monoclinic HfO2 (P21/c), Si on Hf's site, charge -2 / PBEsol / distance from Si to O (the 2 nearest O): 1.78 Å / stretching force constant between Si and O (the 2 nearest O): 7.0 eV/Å² / distance from Si to O (the 3rd nearest O): 1.84 Å / stretching force constant between Si and O (the 3rd nearest O): 3.7 eV/Å² / distance from Si to O (the 4th nearest O): 2.64 Å / stretching force constant between Si and O (the 4th nearest O): 0.4 eV/Å²